Computed values

Within HSE06 hybrid DFT, Cd1 Cu2 S1 Se3 Si1 (Cm) (+1.6% uniaxial strain along [100]) is found to have a unit-cell edge length a of 8.139 Å, a b of 8.050 Å, a unit-cell edge length c of 6.700 Å, a crystallographic density D_x of 5.070 g cm⁻³, a ⟨d_NN⟩ of 2.303 Å and a shortest Cd–X distance (X in the first shell) of 2.608 Å.

Within r2SCAN meta-GGA, ordered HgS0.5Se0.25Te0.25 (Cm) is found to have a unit-cell edge length a of 16.07 Å, a b of 4.355 Å, a unit-cell edge length c of 7.471 Å, a crystallographic density D_x of 7.663 g cm⁻³, a ⟨d_NN⟩ of 2.606 Å and a conventional-cell β of 117.2 deg.